bare C54-TiSi2(001) slab, reaction Hf(NMe2)4 → C8H23HfN4* + H* (by C-H scission; Hf(NMe2)4 = tetrakis(dimethylamido)hafnium) at a full inhibitor layer of pyridine (bound by pyridine → C5H4N* + H*; 3.8 per nm²), 1.57 nm² surface unit cell, gas-phase pressure of 10 Pa | transition-state theory on rev-vdW-DF2//r²SCAN+rVV10 (remark: not checked against measurements; assumes that the H is carried off; the slab has a lower form; with estimated vibrations) | log10(net TOF / s⁻¹) at 150 °C, without competing reactions -28.5 | log10(net TOF / s⁻¹) at 250 °C, without competing reactions -24.5 | log10(net TOF / s⁻¹) at 350 °C, without competing reactions -21.7
bare TiN(100) surface, reaction Ru(tmm)(CO)3 → Ru(tmm)(CO)2* + CO* (Ru(tmm)(CO)3 = tricarbonyl(trimethylenemethane)ruthenium) at a full inhibitor layer of trichloro(propyl)silane (bound by Si(nPr)Cl3 → SiC3H7Cl2* + Cl*; 1.7 per nm²), 1.78 nm² surface unit cell, gas-phase pressure of 10 Pa | transition-state theory on rev-vdW-DF2//r²SCAN+rVV10 (remark: not checked against measurements; from a constrained structure, not a true saddle; the product can fall back, so it assumes a further step that takes 1 s; with estimated vibrations) | log10(net TOF / s⁻¹) at 150 °C, without competing reactions -10.2 | log10(net TOF / s⁻¹) at 250 °C, without competing reactions -10.5 | log10(net TOF / s⁻¹) at 350 °C, without competing reactions -11.0
Mo(cht)(CO)2* on a-Si3N4 (4.3 NH2 and 4.3 NH per nm²), formed via Mo(cht)(CO)3 → Mo(cht)(CO)2* + CO, reaction Mo(cht)(CO)2* + H2 → MoH(cht)(CO)2* + H* (with that H on an atom that held the fragment), 1.16 nm² surface unit cell, gas-phase pressure of 10 Pa | transition-state theory on optB88-vdW//r²SCAN+rVV10 (remark: not checked against measurements; a lower path may exist; its edge-sharing tetrahedra may be unusually reactive; one patch of a glass that a learned potential made; other bonds change too; the adsorbed and transition states count from slightly different forms of the surface; the product can fall back, so it assumes a further step that takes 1 s; the reference surface relaxed to a lower form; the slab has a lower form; with estimated vibrations) | log10(net TOF / s⁻¹) at 150 °C, without competing reactions -18.7 | log10(net TOF / s⁻¹) at 250 °C, without competing reactions -17.2 | log10(net TOF / s⁻¹) at 350 °C, without competing reactions -16.2 | log10(net TOF / s⁻¹) at 450 °C, without competing reactions -15.5
amorphous HfO2 with 6.7 OH per nm², reaction OH* + PhPO3H2 → C6H6O3P* + H2O (PhPO3H2 = phenylphosphonic acid), 1.19 nm² cell, gas at 10 Pa | transition-state theory on rev-vdW-DF2//r²SCAN+rVV10 (remark: this method missed its lab check on sticking probabilities; no saddle was found; one patch of a glass that a learned potential made; other bonds change too; with estimated vibrations) | log10(net TOF / s⁻¹) at 150 °C, without competing reactions 4.3 | log10(net TOF / s⁻¹) at 250 °C, without competing reactions 1.3 | log10(net TOF / s⁻¹) at 350 °C, without competing reactions 0.8 | log10(net TOF / s⁻¹) at 450 °C, without competing reactions 0.8
methylated amorphous SiO2 with 2.8 Si-CH3/nm² and 1.4 OH/nm² (model of SiOCH), reaction C2H3O2* + H2 → AcOH + H* at a full inhibitor layer of acetic acid (bound by AcOH + OH* → C2H3O2* + H2O; 0.7 per nm²), 1.45 nm² surface unit cell, gas-phase pressure of 10 Pa | transition-state theory on ωB97M-V//r²SCAN+rVV10 (remark: r2SCAN+rVV10 missed its lab check on layers' densities and losses; one patch of a glass that a learned potential made; the slab may have a lower form) | log10(net TOF / s⁻¹) at 150 °C, without competing reactions -17.7 | log10(net TOF / s⁻¹) at 250 °C, without competing reactions -13.9 | log10(net TOF / s⁻¹) at 350 °C, without competing reactions -11.3 | log10(net TOF / s⁻¹) at 450 °C, without competing reactions -9.4
Cu2O(100) with 5.6 bridging OH/nm² (model of native copper oxide), reaction O-H* + MoCp2H2 → O-MoH2(C5H5)* + CpH (with that O pulled off the surface; MoCp2H2 = bis(cyclopentadienyl)dihydridomolybdenum), 1.43 nm² surface unit cell, gas-phase pressure of 10 Pa | transition-state theory on r²SCAN+rVV10 (remark: this method missed its lab check on sticking probabilities; other bonds change too; with estimated vibrations) | log10(net TOF / s⁻¹) at 150 °C, without competing reactions -10.2 | log10(net TOF / s⁻¹) at 250 °C, without competing reactions -8.5 | log10(net TOF / s⁻¹) at 350 °C, without competing reactions -7.3 | log10(net TOF / s⁻¹) at 450 °C, without competing reactions -6.4
bare Ru(0001), reaction Hf(NMe2)4 → C8H23HfN4* + H* (by C-H scission; Hf(NMe2)4 = tetrakis(dimethylamido)hafnium) at a full inhibitor layer of methanesulfonic acid (bound by MeSO3H → CH3SO3* + ½ H2; 5.7 per nm²), 1.57 nm² cell, gas at 10 Pa | transition-state theory on rev-vdW-DF2//r²SCAN+rVV10 (remark: not checked against measurements; a product has no bond to the surface, and might desorb; an inhibitor lifts off the surface, over an unknown barrier; assumes that the H is carried off; includes a rearrangement of the surface; the inhibitors move aside, over an unknown barrier; with estimated vibrations) | log10(net TOF / s⁻¹) at 150 °C, without competing reactions -8.0 | log10(net TOF / s⁻¹) at 250 °C, without competing reactions -7.8 | log10(net TOF / s⁻¹) at 350 °C, without competing reactions -7.6
W(110) (clean surface), reaction HfCp(NMe2)3 → Hf(C5H5)(NMe2)2* + NMe2* (HfCp(NMe2)3 = (cyclopentadienyl)tris(dimethylamido)hafnium) at a full inhibitor layer of trimethylamine (bound by NMe3 → C3H8N* + ½ H2; 3.4 per nm²), less one molecule per cell,, 1.48 nm² surface unit cell, gas-phase pressure of 10 Pa | transition-state theory on rev-vdW-DF2//r²SCAN+rVV10 (remark: not checked against measurements; from a constrained structure, not a true saddle; the final products' energy is unknown; the inhibitors move aside, over an unknown barrier; with estimated vibrations) | log10(net TOF / s⁻¹) at 150 °C, without competing reactions -36.3 | log10(net TOF / s⁻¹) at 250 °C, without competing reactions -30.8 | log10(net TOF / s⁻¹) at 350 °C, without competing reactions -26.9
bare Cu(111), reaction Hf(NMe2)4 → Hf(NMe2)3* + NMe2* (Hf(NMe2)4 = tetrakis(dimethylamido)hafnium) at a full inhibitor layer of hexanethiol (bound by HexSH → C6H13S* + ½ H2; 6.1 per nm²), less one molecule per cell,, 1.48 nm² cell, gas at 10 Pa | transition-state theory on optB88-vdW//r²SCAN+rVV10 (remark: not checked against measurements; a surface atom is drawn up, over an unknown barrier; from a constrained structure, not a true saddle; its electronic state is in doubt; the final products' energy is unknown; with estimated vibrations) | log10(net TOF / s⁻¹) at 150 °C, without competing reactions -45.2 | log10(net TOF / s⁻¹) at 250 °C, without competing reactions -37.6 | log10(net TOF / s⁻¹) at 350 °C, without competing reactions -32.4
OH-terminated amorphous Al2O3 (7.2 OH nm⁻²), reaction O-[C4H12NSi]* + MoO2Br2 → O-MoOBr2(O[C4H12NSi])* at a full inhibitor layer of bis(dimethylamino)dimethylsilane (bound by SiMe2(NMe2)2 + H* → SiC4H12N* + C2H7N; 1.8 per nm²), 1.11 nm² surface unit cell, gas-phase pressure of 10 Pa | transition-state theory on rev-vdW-DF2//r²SCAN+rVV10 (remark: not checked against measurements; from a constrained structure, not a true saddle; one patch of a glass that a learned potential made; the product can fall back, so it assumes a further step that takes 1 s; the slab has a lower form; with estimated vibrations) | log10(net TOF / s⁻¹) at 250 °C, without competing reactions -13.6 | log10(net TOF / s⁻¹) at 400 °C, without competing reactions -10.7 | log10(net TOF / s⁻¹) at 550 °C, without competing reactions -10.0
disordered RuO2 on Ru(0001) with an OH density of 3.8 nm⁻² (ruthenium native-oxide model), reaction O-H* + Ru(EtCp)2 → O-Ru(EtCp)* + EtCpH (Ru(EtCp)2 = bis(ethylcyclopentadienyl)ruthenium) at a full inhibitor layer of (dimethylamino)trimethylsilane (bound by SiMe3(NMe2) + H* → SiC3H9* + C2H7N; 2.5 per nm²), 1.57 nm² surface unit cell, gas-phase pressure of 10 Pa | transition-state theory on r²SCAN+rVV10 (remark: not checked against measurements; a lower path may exist; a surface atom is drawn up, over an unknown barrier; an unconfirmed saddle; one patch of a glass that a learned potential made; with estimated vibrations) | log10(net TOF / s⁻¹) at 150 °C, without competing reactions -33.7 | log10(net TOF / s⁻¹) at 250 °C, without competing reactions -27.6 | log10(net TOF / s⁻¹) at 350 °C, without competing reactions -23.5
Mo(110) (clean surface), reaction Mo-[C5H13O2Si]* + MoO2Cl2 → Mo-MoOCl2(O[C5H13O2Si])* at a full inhibitor layer of trimethoxy(propyl)silane (bound by Si(nPr)(OMe)3 → SiC5H13O2* + CH2O* + ½ H2; 2.0 per nm²), 1.54 nm² surface unit cell, gas-phase pressure of 10 Pa | transition-state theory on optB88-vdW//r²SCAN+rVV10 (remark: not checked against measurements; from a constrained structure, not a true saddle; the adsorbed precursor is ionized, so this holds only at about one per cell; the product can fall back, so it assumes a further step that takes 1 s; the top may be a constrained point on the way into the layer; with estimated vibrations) | log10(net TOF / s⁻¹) at 250 °C, without competing reactions 3.0 | log10(net TOF / s⁻¹) at 400 °C, without competing reactions -0.8 | log10(net TOF / s⁻¹) at 550 °C, without competing reactions -3.2